With r2SCAN+U, we obtain for a random alloy of LaV0.5Rh0.5O3 in P21/c an alloy formation energy relative to the end members of 0.9 meV/atom, a mixing enthalpy interaction parameter of 0.018 eV per shared site, a spin magnetisation per atom of 0.00 μ_B/atom, a calculated density of 7.10 g/cm³ and a V/V_Vegard − 1 of 0.1 %.